an isolated pair of neutral Mg and Mn atoms, lowest electronic state found, the interaction energy over the bare nuclei's repulsion by scalar-relativistic r2SCAN (remark: not checked against measurements) -> screening function Φ(R = 0.15 Å) 0.358, screening function Φ(R = 0.2 Å) 0.272, screening function Φ(R = 0.25 Å) 0.215, screening function Φ(R = 0.3 Å) 0.175, screening function Φ(R = 0.35 Å) 0.139, screening function Φ(R = 0.4 Å) 0.110
Si(001)-2×1 with H background coverage around the reaction site and one Sb atom just beneath that site, reaction B2H6(g) → BH3* + BH3(g) (dissociative adsorption) at the two atoms of one dimer (bare Si and bare Si), surface cell area 2.36 nm² by HSE06-D3(BJ)//r2SCAN+rVV10 (remark: r2SCAN+rVV10 missed its lab check on barriers; the products lie above the transition state; the saddle covers only part of the step) -> activation barrier relative to the adsorbed state 0.92 eV, transition state energy with respect to the isolated reactants 0.61 eV, overall reaction barrier, maximum energy rise from any state to a subsequent state, including product desorption 1.36 eV
ordered Hf0.5Zr0.5O2 in P21, No. 4, Ce replacing Zr (Ce_Zr), chemically ordered alloy, growth conditions giving the lowest formation energy, Δμ(Ce) = -8.97 eV, Δμ(Zr) = -9.04 eV with respect to elemental Ce and Zr by r2SCAN with HSE06 band edges (remark: the defect may not keep this charge in a larger cell; not checked against measurements) -> E_form at the VBM (q = -2) 10.15 eV
surface reaction Mo(NH)F2(ads) + H(ads) → Mo(NH)F(ads) + HF(ads) on Mo/N-terminated β-Mo2N(001) by harmonic transition-state theory on RPBE//rev-vdW-DF2 -> log10 of the forward rate constant in s⁻¹ at 200 °C, per site at unit coverages -3.4, log10 of the forward rate constant in s⁻¹ at 300 °C, per site at unit coverages -0.5, log10 of the forward rate constant in s⁻¹ at 400 °C, per site at unit coverages 1.6, log10 kb (s⁻¹ per site, unit coverages) at 300 °C 11.2
gas-phase reaction GaMe2(O2CH) → GaHMe2 + CO2 by CCSD(T)//PBE0-D3(BJ) (remark: not checked against measurements) -> ΔH_rxn at 298 K 115.6 kJ mol⁻¹
clean W(110) vs. amorphous Ta2O5 with 4.7 OH/nm², initial uptake of tetrakis(dimethylamido)hafnium after the inhibitor 3-hexyne (100 Pa; a full layer wherever it stays), p_precursor = 10 Pa by transition-state theory on optB88-vdW//r2SCAN+rVV10 (no better than guessing on published processes) (remark: r2SCAN+rVV10 missed its lab check on sticking probabilities; first steps on ideal surfaces, not a film's selectivity; one patch of a glass that a learned potential made; the slab has a lower form; this approach missed its lab check on selectivity; uptake on Ta2O5 may be too high; uptake on W(110) is rough) -> log10(R_W(110)/R_Ta2O5) for uptake at 150 °C -20.1, log10(R_W(110)/R_Ta2O5) for uptake at 250 °C -18.3, log10(R_W(110)/R_Ta2O5) for uptake at 350 °C -17.1
gas-phase reaction Zr(CH2Ph)Cl3 → ZrCl3 + CH2Ph by ωB97M-V//PBE0-D3(BJ) (remark: not checked against measurements) -> reaction enthalpy for bond cleavage at 298 K 261.1 kJ mol⁻¹, reaction free energy at 298 K and 1 bar 209 kJ mol⁻¹, reaction free energy at 500 K and 1 bar 171 kJ mol⁻¹, reaction free energy at 700 K and 1 bar 134 kJ mol⁻¹
4H-silicon carbide, C self-interstitial (C_i), 4H polytype, charge -1, Cs symmetry, local vibrational mode: the 2nd highest of 4 by HSE06 at r2SCAN's lattice -> ω_harm 1053 cm^-1
OH/H-terminated Si(100)-(2×1) (one of each per dimer, all OH on the same side of the dimer row), band of the O-H stretch of OH bonded to Si (one mode per cell) at the reacting site after the step O-H* + MoO2Cl2 → O-MoO2Cl* + HCl, 1.2 nm² supercell by DFT-PBEsol (remark: not checked against measurements; the product may have lower forms) -> IR intensity per cell from the dynamic dipole normal to the surface 27 km/mol
β-phase Si3N4(0001) with surface group densities of 6.0 nm⁻² (NH2) and 6.0 nm⁻² (NH), reaction N-HfCl3* + NH3 + NH3 → N-HfCl2(NH2)* + NH3·HCl (co-reactant's ligand exchange; following N-H* + HfCl4 → N-HfCl3* + HCl; the grafted Hf is bonded to one N and three NH2 of the surface), surface cell area 1.50 nm² by transition-state theory on RPBE//r2SCAN+rVV10 (remark: r2SCAN+rVV10 missed its lab check on barriers; the products lie above the transition state) -> log10 k_ads→TS (k in s⁻¹) at 100 °C -1.9, log10 k_ads→TS (k in s⁻¹) at 200 °C 0.7, log10 k_ads→TS (k in s⁻¹) at 300 °C 2.3
gas-phase dissociative ionization e⁻ + SnH2(vinyl) → SnH(vinyl)⁺ (rearranged) + H + 2 e⁻ by ωB97M-V//ωB97X-D3(BJ) (remark: not checked against measurements) -> thermochemical reaction threshold ΔE(0 K) 8.52 eV
TiO2 in the rutile structure with Sc on 1 of the Ti sites and H on 1 of the interstitial sites in 8 formula units, configuration: lowest energy found, geometry: stress-free, space group: P1, axes: ideal rutile with a ≤ b, single domain, 0 K, fixed strain by r2SCAN+rVV10 with PBEsol's Born charges and ε∞ (remark: this method missed its lab check; undoped rutile TiO2 comes out much too soft) -> minimum eigenvalue of the total (electronic + ionic) dielectric tensor 54.4, middle eigenvalue of the static dielectric tensor 85.0, max. principal static k-value 118